r²SCAN+rVV10 run on clean Cu(111) surface, C atom (bonded to 3 H and Sb; one of 3 alike) of intact adsorbed SbMe3, surface coverage 1.14 nm⁻² finished: bond length d(C-H) = 1.09 Å, bond length d(C-Sb) = 2.15 Å, Δz above the uppermost heavy atom of the adsorbate-free surface = 3.4 Å